Simulation summary

HSE06 predicts that a Zr atom (bonded to 7 O at 1.98 to 2.39 Å; 2.9 Å from the defect's centre; 0.9 Å into the amorphous ZrO2 from the interface) at an O vacancy (charge +1; spin moment 1 μB; 2.8 Å into the amorphous ZrO2 from the interface) in a stack of amorphous ZrO2/amorphous SiO2 heterostructure (remark: one small model of the interface; includes a wider rearrangement of the stack; atoms move off their sites) has an IAO partial charge on Zr in the ground state of 1.45 e.